{"formula": "beta-NaS", "sg": "P6₃/mmc, no. 194", "case": "+3% biaxial strain in the (0001) plane, other dimensions held", "xc": "DFT (PBE)", "electron effective mass [m0]": 0.57}
{"formula": "K6Si2O7", "sg": "P21/c", "xc": "DFT (r2SCAN)", "electron effective mass [m0]": 0.49}
{"formula": "trigonal In₂GaAl₃N₆", "sg": "P3m1, no. 156", "case": "at 10 GPa", "xc": "DFT (r2SCAN)", "electron effective mass [m0]": 0.23}
{"formula": "PbPS₃", "case": "free-standing 2D crystal", "xc": "optB86b-vdW", "electron effective mass [m0]": 0.74}
{"formula": "monoclinic Sc₂BiAlO₆", "sg": "Cm, no. 8", "xc": "DFT (PBEsol)", "electron effective mass [m0]": 1.06}
{"formula": "tetragonal NaAlS₂", "sg": "I4₁/amd, no. 141", "xc": "DFT (PBEsol)", "electron effective mass [m0]": 0.55}
{"formula": "monoclinic HfO2", "sg": "P21/c", "case": "+2.4% uniaxial strain along [010], other dimensions held", "xc": "DFT (r2SCAN)", "electron effective mass [m0]": 1.35}
{"formula": "W2Mo2SSe7", "sg": "Cm", "case": "+1.5% biaxial strain in the (100) plane, other dimensions held", "xc": "GFN1-xTB (tight binding)", "electron effective mass [m0]": 0.99}